Computed values

When the band of the symmetric Al-C stretch of CH3 bonded to Al (mixed with the rock of CH3 bonded to Al; the higher in wavenumber of 2 such; one mode per cell) at the reacting site after the step O-SiMe3* + Al2Me6 → O-Al2Me5* + SiMe4 (earlier: SiMe3(NMe2) binds at O-H and loses NMe2 as HNMe2) on hydroxylated α-cristobalite SiO2(101) (single silanols, 4.9 OH/nm²) (1.6 nm² cell) is calculated with r2SCAN+rVV10 (remark: such values missed their lab check in r2SCAN+rVV10; the product may have lower forms), the harmonic vibrational wavenumber ν̃ is 592 cm-1.